We ran PET-MAD-S 1.6+D3(BJ) (machine-learned potential) on rhombohedral In2TeS [R3m] and found that its volume is 31 Å³/atom. We ran DFT (PBEsol) on monoclinic Pb3Sn3SeTe5 [P2/m] and found that its volume is 31 Å³/atom. We ran r2SCAN meta-GGA on monoclinic RbNa2Ag3P2 [C2/m] and found that its volume is 24 Å³/atom. When monoclinic CoPt3Ni2 [C2/m] is calculated with DFT (PBEsol), the volume is 13 Å³/atom.